First-principles data

| Crystal | System | Method | Remark | Result |
|---|---|---|---|---|
| gas-phase dissociation Mo(iPrCp)2H2 → Mo(iPrCp)2H + H | - | B2GP-PLYP-D3(BJ)//ωB97X-D3(BJ) | not checked against measurements | bond dissociation energy at 0 K 2.90 eV |
| monoclinic HfO2, space group P21/c | polar-phase (001) in-plane lattice, ε∥ = 0%, this phase in its lowest-energy epitaxial orientation | r2SCAN+rVV10 | - | beta angle of the monoclinic unit cell 98.7 degrees; volume per cation site 34.01 Å3; mean of the two in-plane normal stresses (positive in tension) -0.6 GPa |
| α-cristobalite SiO2(101) with 4.9 single silanols per nm² | O atom (in a molecule with no bond to the surface; bonded to H and O; accepting an H bond from O, donating an H bond to O) of intact adsorbed H2O2, coverage 0.61 per nm² | r2SCAN ΔSCF on r2SCAN+rVV10 geometries | not checked against measurements | initial-state part of the O 1s shift (relative to O bonded to H and O in gaseous H2O2) 0.84 eV |
| NH adlayer on the Al-terminated θ-CuAl2(001) surface | slab area 1.46 × 10⁻¹⁴ cm² per cell | rev-vdW-DF2 | the surface itself rearranges | surface work function at 10.9 adsorbates/nm² 2.45 eV; mean Bader charge per adsorbate at 10.9 per nm² -1.61 e; surface work function at 11.6 adsorbates/nm² 2.52 eV; mean Bader charge per adsorbate at 11.6 per nm² -1.60 e; surface work function at 13.0 adsorbates/nm² 2.74 eV; mean Bader charge per adsorbate at 13.0 per nm² -1.58 e |
| an adlayer of HCOO on Rh(111) | 1.01 nm² cell | RPBE//rev-vdW-DF2 | - | adsorbate formation energy, averaged over all adsorbates at 1.0/nm², with respect to H2O(g), CH4(g) and H2(g) 2.00 eV; adsorbate formation energy, averaged over all adsorbates at 3.0/nm², with respect to H2O(g), CH4(g) and H2(g) 2.06 eV; adsorbate formation energy, averaged over all adsorbates at 5.0/nm², with respect to H2O(g), CH4(g) and H2(g) 2.14 eV; adsorbate formation energy, averaged over all adsorbates at 6.0/nm², with respect to H2O(g), CH4(g) and H2(g) 2.20 eV; adsorbate formation energy, averaged over all adsorbates at 7.0/nm², with respect to H2O(g), CH4(g) and H2(g) 2.24 eV; adsorbate formation energy, averaged over all adsorbates at 7.9/nm², with respect to H2O(g), CH4(g) and H2(g) 2.37 eV |
| amorphous In-Ga-Zn oxide (In:Ga:Zn = 2:1:2) | O atom (bonded to 2 In and 2 Zn at 2.00 to 2.23 Å), defect-free, quenched sample 4 | HSE06 on r2SCAN geometries | such values missed their lab check; a learned potential made the glass | ¹⁷O quadrupole coupling constant (C_Q) 4.69 MHz |
| N on O's site in amorphous In-Zn oxide (In:Zn = 1:3) | mean over sites | HSE06 hybrid DFT | a learned potential made the glass; not checked against measurements, and a related check on crystals missed; the sites that gave a value needn't be typical | ΔE for filling V_O with ½N2 (q = 0 → -1, EF = E_CBM, negative if favorable) 0.58 eV; ΔE for filling V_O with ½N2 (q = +2 → -1, EF = E_CBM, negative if favorable) 0.98 eV |
| gaseous Rh(EtCp)(cod)⁻ | doublet, anion of: (1,5-cyclooctadiene)(ethylcyclopentadienyl)rhodium | ωB97X-D3(BJ) | the ion is at best metastable | center-to-ligand d_min(Rh–C) 2.116 Å; maximum centre-to-ligand Rh–C distance 2.696 Å; EtCp-Rh-cod angle 178 degrees |
| the first transition state in the aqueous cleavage of the Si-O bond of Si(OSiH3)2(OH)-OSiH3 (a cluster model of SiO2) by H2F3⁻ | 3 further explicit waters, etchant at 1 mol/L, associative path; at this point: Si-F forms and 2 H transfers | ωB97M-V/SMD//B3LYP-D4 | - | Wiberg bond index of the Si–O bond to the leaving group 0.60; charge of the central Si in Knizia's intrinsic atomic orbital scheme 1.89 e; IAO partial charge of the leaving oxygen atom -1.01 e; bond order (Wiberg) of the nascent Si–F bond 0.24 |
| bare W(110) | ordered monolayer of the amine C4H11N (R-NH2 → RNH2*, R = butyl), 4.72 molecules per nm², 1 per cell | rev-vdW-DF2 | this kind of calculation missed its lab check; such tilts were far too large | tail tilt angle θ from the surface normal 22 degrees |
| gas-phase reaction Zn(NEtMe)2 + NH3 → Zn(NH2)(NEtMe) + HNEtMe | - | ωB97M(2)//PBE0-D3(BJ) | not checked against measurements; the barrier from the reactants' complex may be much higher | enthalpy of activation at 298 K (one step, relative to separated reactants) 4.4 kJ/mol |
| low-density a-InGaZnO4 model with ρ = 5.53 g·cm⁻³ | O atom (bonded to 1 In, 1 Ga and 2 Zn; to 1 In, 2 Ga and 2 Zn without the defect; 3.99 Å from the defect) at an O vacancy (charge +2; the missing O was bonded to 3 In; nearest metals In at 2.3 Å, In at 2.4 Å, In at 3.0 Å, Ga at 3.5 Å and In at 3.6 Å) | r2SCAN meta-GGA | such values missed their lab check; a learned potential made the glass; includes a lasting rearrangement of the glass; the sign means little, as η is near 1 | ¹⁷O quadrupole coupling constant (C_Q) 1.88 MHz; EFG tensor asymmetry 0.95 |